A Ti atom (in Cl3Ti; bonded to 3 Cl, and to 3 O of the surface) of reacted TiCl4 (split into Cl3Ti (on In and O) and Cl (on In)) on In2O3(111) (bixbyite, clean surface) (surface coverage 0.56 nm⁻²) was studied in r2SCAN+rVV10 (remark: other products may be lower), where its smallest bond length d(Ti–Cl) equals 2.20 angstrom, its largest bond length d(Ti–Cl) equals 2.52 angstrom, its smallest r(Ti–O) to a substrate atom equals 1.82 angstrom, its longest Ti–O bond length to the surface equals 2.46 angstrom and its vertical offset Δz from the highest non-H atom of the pre-adsorption surface equals 1.0 angstrom.